DFT results

HSE06 predicts that Hf on Si's site next to interstitial Cu in α-quartz SiO2 in P3221 (charge 0, spin 1/2, about C1 symmetry, nucleus: O with 1 Si at 1.59 Å and 1 Hf at 1.98 Å, 2.56 Å from the atom with the most spin) (remark: this charge is never the stable one) has a net p spin on the atom (in its PAW sphere) of 0.065 electrons.

r²SCAN+rVV10//rev-vdW-DF2 gives the reaction Al(CH3CH(CH2)CH3)2(acac)* → Al(CH3CH(CH2)CH3)2* + acac* on Al-terminated NiAl(100) (acac: acetylacetonate) (remark: this method puts whole depositions too far uphill) a reaction energy (each species adsorbed separately) of 0.37 eV.

r2SCAN gives an In atom (bonded to 5 O; to 4 O without the defect; 3.13 Å from the defect) at an O vacancy with one H 2.8 Å away (charge -1; as H on metal; the missing O was bonded to 4 In; the metals nearest to the vacant site are In at 1.7 Å, In at 2.0 Å, In at 2.2 Å, In at 2.4 Å and Ga at 3.4 Å) in amorphous 3:2:1 indium-gallium-zinc oxide (remark: such values missed their lab check, which had only other elements; a learned potential made the glass; it may ionize in a larger cell; metals trap two of the electrons, and in HSE06 such forms are almost never as stable as charge +1) a quadrupole coupling C_Q of ¹¹⁵In of -354 MHz and a field-gradient asymmetry η of 0.38.

PBEsol predicts that the band of the antisymmetric N-C stretch of CH3 bonded to N (one mode per cell) at the reacting site after the step O-H* + SiMe2(NMe2)2 → O-SiMe2(NMe2)* + HNMe2 on HfO2(-111) (monoclinic, hydroxylated, terminal OH 2.3/nm², bridging OH 2.3/nm²) (1.3 nm² cell) (remark: such values missed their lab check in r2SCAN+rVV10; the product may have lower forms) has a harmonic wavenumber of 1018 cm-1.